Crystal, Case, Method, Remark, "Rate of change of the formation energy with equibiaxial tensile strain in (001), charge -1, Fermi level at the top of the valence band [meV/%]", "Strain derivative of the defect formation energy under uniaxial tension along [100], charge state -1, Fermi level at the VBM [meV/%]"
m-HfO2, "manganese on the hafnium site, lowest formation energy configuration for each q", DD-r2SCAN, the supercell may bias an open shell's anisotropy; not checked against measurements, 27, -39